Compound & Symmetry & Case & Functional & Theoretical band gap [eV] \\
\hline
InGa4P2As3 & R3m & - & DFT-PBEsol & 0.5 \\
TaTiSi & P-62m & on the lattice of ZrTiSi & DFT-r2SCAN & 0.0 \\